alpha-Mg2GeO4 by r2SCAN with spin–orbit coupling -> SOC-induced valence-band spin splitting 0.00 meV, valence-band spin-splitting coefficient α 0.00 eV Å, conduction-band spin splitting Δ_c 0.00 meV, CB spin-splitting coefficient α 0.00 eV Å
Mg1 Sr2 Te3 (No. 62) by r2SCAN with spin–orbit coupling -> SOC-induced valence-band spin splitting 0.00 meV, valence-band spin-splitting coefficient α 0.00 eV Å, conduction-band spin splitting Δ_c 0.00 meV, CB spin-splitting coefficient α 0.00 eV Å
K2 O12 Ti1 W3 (No. 166) by r2SCAN with spin–orbit coupling -> SOC-induced valence-band spin splitting 0.00 meV, valence-band spin-splitting coefficient α 0.00 eV Å, conduction-band spin splitting Δ_c 0.00 meV, CB spin-splitting coefficient α 0.00 eV Å
NaLiThBr6 (P-31c) by r2SCAN with spin–orbit coupling -> SOC-induced valence-band spin splitting 0.00 meV, valence-band spin-splitting coefficient α 0.00 eV Å, conduction-band spin splitting Δ_c 0.00 meV, CB spin-splitting coefficient α 0.00 eV Å
C5H10 (No. 14) by r2SCAN with spin–orbit coupling -> SOC-induced valence-band spin splitting 0.00 meV, valence-band spin-splitting coefficient α 0.00 eV Å, conduction-band spin splitting Δ_c 0.00 meV, CB spin-splitting coefficient α 0.00 eV Å
AgSnVO5 (C2/c) by r2SCAN with spin–orbit coupling -> SOC-induced valence-band spin splitting 0.00 meV, valence-band spin-splitting coefficient α 0.00 eV Å, conduction-band spin splitting Δ_c 0.00 meV, CB spin-splitting coefficient α 0.00 eV Å
B1 Br1 O3 Sr2 (No. 164) by r2SCAN with spin–orbit coupling -> SOC-induced valence-band spin splitting 0.00 meV, valence-band spin-splitting coefficient α 0.00 eV Å, conduction-band spin splitting Δ_c 0.00 meV, CB spin-splitting coefficient α 0.00 eV Å
Ba4 Ir3 O12 Pa1 (No. 166) by r2SCAN with spin–orbit coupling -> SOC-induced valence-band spin splitting 0.00 meV, valence-band spin-splitting coefficient α 0.00 eV Å, conduction-band spin splitting Δ_c 0.00 meV, CB spin-splitting coefficient α 0.00 eV Å
Cl1 Mo1 O3 (No. 1) by r2SCAN with spin–orbit coupling -> SOC-induced valence-band spin splitting 0.00 meV, conduction-band spin splitting Δ_c 0.00 meV
C5H7NO5S (No. 14) by r2SCAN with spin–orbit coupling -> SOC-induced valence-band spin splitting 0.00 meV, valence-band spin-splitting coefficient α 0.00 eV Å, conduction-band spin splitting Δ_c 0.00 meV, CB spin-splitting coefficient α 0.00 eV Å
AcMg2TaN4 (Pmn21) by r2SCAN with spin–orbit coupling -> SOC-induced valence-band spin splitting 8 meV, valence-band spin-splitting coefficient α 0.22 eV Å, conduction-band spin splitting Δ_c 3 meV, CB spin-splitting coefficient α 0.18 eV Å
SrLu2F8 (C2/m) by r2SCAN with spin–orbit coupling -> SOC-induced valence-band spin splitting 0.00 meV, valence-band spin-splitting coefficient α 0.00 eV Å, conduction-band spin splitting Δ_c 0.00 meV, CB spin-splitting coefficient α 0.00 eV Å